Simulation summary

PBEsol predicts that Al5AsTe2Se2 in Immm has a transverse speed of sound in a polycrystal of 2.348 km/s and an elastic Debye temperature of 282.9 K.
MACE-MPA-0 (machine-learned potential) predicts that Ta2Ti3NbMo10 in Amm2 has a transverse speed of sound in a polycrystal of 2.588 km/s and an elastic Debye temperature of 343.2 K.
HSE06 gives TiNbAl3Pt3 in Pmm2 a transverse speed of sound in a polycrystal of 2.692 km/s and an elastic Debye temperature of 359.7 K.
PET-OMat-S (machine-learned potential) predicts that Cs3RbMg4P4 in I4mm has a transverse speed of sound in a polycrystal of 2.267 km/s and an elastic Debye temperature of 240.7 K.
PBEsol gives MnFeAl in P4/nmm a transverse speed of sound in a polycrystal of 4.063 km/s and an elastic Debye temperature of 595.5 K.
SevenNet-0 (machine-learned potential) gives La3Rh2In2Ga in Amm2 a transverse speed of sound in a polycrystal of 1.360 km/s and an elastic Debye temperature of 155.7 K.
PET-OMAD-S (machine-learned potential) gives Ag3In2GaSe6 in C2/m a transverse speed of sound in a polycrystal of 1.833 km/s and an elastic Debye temperature of 222.1 K.
MACE-MPA-0 (machine-learned potential) predicts that V3WCo4Ge4 in Pm has a transverse speed of sound in a polycrystal of 2.414 km/s and an elastic Debye temperature of 345.1 K.
PET-MAD-S 1.6 (machine-learned potential) gives Sn4Pb3GeSe2Te6 in Pm a transverse speed of sound in a polycrystal of 1.501 km/s and an elastic Debye temperature of 155.8 K.
PET-OMat-S (machine-learned potential) predicts that Sc3BiSeS5 in P21/m has a transverse speed of sound in a polycrystal of 2.703 km/s and an elastic Debye temperature of 322.0 K.
SevenNet-0 (machine-learned potential) gives Ba3TaTi2O9 in P-3m1 a transverse speed of sound in a polycrystal of 3.414 km/s and an elastic Debye temperature of 474.3 K.
PET-OMAD-S (machine-learned potential) predicts that InGa5NP4As in R3 has a transverse speed of sound in a polycrystal of 3.047 km/s and an elastic Debye temperature of 374.6 K.
r²SCAN gives Y4Si3GeO14 in P21 a transverse speed of sound in a polycrystal of 3.873 km/s and an elastic Debye temperature of 557.1 K.
PET-OMAD-S+D3(BJ) (machine-learned potential) predicts that SrMg5TeSe5 in P1 has a transverse speed of sound in a polycrystal of 2.827 km/s and an elastic Debye temperature of 334.6 K.
PET-OMat-S (machine-learned potential) predicts that Li3CeBiAs in C2/m has a transverse speed of sound in a polycrystal of 2.349 km/s and an elastic Debye temperature of 278.3 K.
PBEsol predicts that La8Sb4AsS3 in C2/m has a transverse speed of sound in a polycrystal of 2.444 km/s and an elastic Debye temperature of 261.7 K.
SevenNet-0 (machine-learned potential) predicts that TiCo3Ni5 in Imm2 has a transverse speed of sound in a polycrystal of 2.791 km/s and an elastic Debye temperature of 417.6 K.
r²SCAN gives AlGaTeSe4 in I-4 a transverse speed of sound in a polycrystal of 2.115 km/s and an elastic Debye temperature of 230.5 K.
PET-OMat-S (machine-learned potential) gives Ti4NbW3Cu4 in I4mm a transverse speed of sound in a polycrystal of 2.607 km/s and an elastic Debye temperature of 352.1 K.
MACE-MPA-0 (machine-learned potential) gives Ta3TiRu4Ni4Pt4 in Immm a transverse speed of sound in a polycrystal of 2.965 km/s and an elastic Debye temperature of 406.1 K.
SevenNet-0 (machine-learned potential) predicts that BaCa2La3Ge3Sn3 in C2 has a transverse speed of sound in a polycrystal of 1.610 km/s and an elastic Debye temperature of 172.6 K.
PET-MAD-S 1.6 (machine-learned potential) predicts that Nb12Cu3Pb in Fm-3 has a transverse speed of sound in a polycrystal of 1.898 km/s and an elastic Debye temperature of 246.4 K.
PBEsol gives CsRbSb2S4 in C2 a transverse speed of sound in a polycrystal of 1.263 km/s and an elastic Debye temperature of 130.1 K.
HSE06 gives Nb2Zr2B3 in C2/m a transverse speed of sound in a polycrystal of 4.182 km/s and an elastic Debye temperature of 562.1 K.
SevenNet-l3i5 (machine-learned potential) gives Mn8Ga3Ge in Amm2 a transverse speed of sound in a polycrystal of 2.558 km/s and an elastic Debye temperature of 363.2 K.
PBEsol gives Zn2AlGa3Se4S4 in P222 a transverse speed of sound in a polycrystal of 2.609 km/s and an elastic Debye temperature of 309.3 K.
r²SCAN predicts that Rb4Li4SeSTe2 in I4mm has a transverse speed of sound in a polycrystal of 1.898 km/s and an elastic Debye temperature of 204.7 K.
r²SCAN gives Tl2HfCl4IBr in Cm a transverse speed of sound in a polycrystal of 0.868 km/s and an elastic Debye temperature of 92.03 K.
PBEsol predicts that WCo8 in I4/mmm has a transverse speed of sound in a polycrystal of 3.349 km/s and an elastic Debye temperature of 503.6 K.
PET-MAD-S 1.6 (machine-learned potential) predicts that Ag8AlGa5 in Pm has a transverse speed of sound in a polycrystal of 1.481 km/s and an elastic Debye temperature of 193.6 K.
MACE-MPA-0 (machine-learned potential) predicts that Mg4NiPtS8 in C2/m has a transverse speed of sound in a polycrystal of 1.987 km/s and an elastic Debye temperature of 245.2 K.
PET-OMAD-S (machine-learned potential) predicts that Zr6RuPt2Si6 in Immm has a transverse speed of sound in a polycrystal of 3.356 km/s and an elastic Debye temperature of 435.6 K.